DFT results

Within PBEsol on HSE06 geometries, a complex of a substitutional S impurity at the O site and a substitutional Ti impurity at the Hf site in monoclinic hafnium oxide (charge -1, spin 1/2, on the O site with 3 Hf at a mean 2.08 Å, about C1 symmetry) is found to have a sum of Hf atomic spin populations of 0.07 electrons, a sum of O atomic spin populations of 0.11 electrons, a sum of S atomic spin populations of 0.02 electrons and a sum of Ti atomic spin populations of 0.81 electrons.